First-principles data

pyridine adsorbed on GaN(0001), with H on three in four of the top Ga atoms, coverage 0.95 per nm², reacted: C5H7N (with H2 from the surface, on Ga) by rev-vdW-DF2//r²SCAN+rVV10 (remark: not checked against measurements; the slab has an unscreened polarization field; other products may be lower) → reactive adsorption energy relative to the gas-phase molecule (negative = exothermic) -1.49 eV
InMe3 adsorbed on fluorinated wurtzite ZnO(0001), with 5.6 bridging F per nm², coverage 0.92 per nm², reacted: split into InC2H6 (on F) and CH3 (on Zn), 1 In-C bond opened by ωB97M-V//r²SCAN+rVV10 (remark: not checked against measurements; the slab has an unscreened polarization field; other products may be lower) → reactive adsorption energy relative to the gas-phase molecule (negative = exothermic) -1.98 eV
tBuOH adsorbed on bare monoclinic ZrO2(-111), coverage 0.75 per nm², reacted: split into C4H9O (on Zr) and H (on O), 1 O-H bond opened by rev-vdW-DF2//r²SCAN+rVV10 (remark: other products may be lower) → reactive adsorption energy relative to the gas-phase molecule (negative = exothermic) -1.43 eV
F2 on fluorinated TiO2(101) (anatase) carrying 5.2 terminal F and 5.2 bridging F per square nanometre, coverage 0.86 per nm², reacted: split into 2 × F (on Ti), 1 F-F bond opened by ωB97M-V//r²SCAN+rVV10 (remark: not checked against measurements; other products may be lower) → reactive adsorption energy relative to the gas-phase molecule (negative = exothermic) 0.33 eV
AlEt3 adsorbed on bare bixbyite In2O3(111), coverage 0.56 per nm², reacted: split into AlC4H10 (on O) and C2H5 (on O), 1 Al-C bond opened by RPBE-D3//r²SCAN+rVV10 (remark: not checked against measurements; electrons probably enter the slab's conduction band, so it's sensitive to the cell and method; counts from the monomer, though the vapour can be largely dimers; other products may be lower) → reactive adsorption energy relative to the gas-phase molecule (negative = exothermic) -3.13 eV
CF2 on the α-quartz SiO2(10-10) surface with a vicinal silanol density of 7.6 per nm², coverage 0.76 per nm², reacted: CHOF2 (with OH from the surface, on Si) by rev-vdW-DF2//r²SCAN+rVV10 (remark: the same calculation in r2SCAN+rVV10 missed its lab check; other products may be lower) → reactive adsorption energy relative to the gas-phase molecule (negative = exothermic) -1.10 eV
MoCl5 adsorbed on the clean AlN(10-10) surface, coverage 1.08 per nm², reacted: split into MoCl4 (on Al and N) and Cl (on Al), 1 Mo-Cl bond opened by HSE06-D3//r²SCAN+rVV10 (remark: not checked against measurements; other products may be lower) → reactive adsorption energy relative to the gas-phase molecule (negative = exothermic) -7.22 eV
adsorption system of B2H6 on hydroxylated HfO2(001) (monoclinic phase), 7.6 bridging OH nm^-2, coverage 0.95 per nm², reacted: 1 of its B on 1 O, 1 of its H on 1 Hf, rearranged, and in the adsorbate 1 B-H bond opened by rev-vdW-DF2//r²SCAN+rVV10 (remark: not checked against measurements; other products may be lower) → reactive adsorption energy relative to the gas-phase molecule (negative = exothermic) -0.93 eV